DFT-r2SCAN gives the recoil ejection of N from the surface of AlN(0001), with three F for every four top Al atoms (kick along the outward normal to the N atom, which has 4 N-Al bonds to the surface and lies 2.23 Å below the highest atom, 1.00 nm² cell at 0 K) (remark: on a coarse k-mesh that may miss the band edges) a calculated band gap of the slab (before the kick) of 3.96 eV.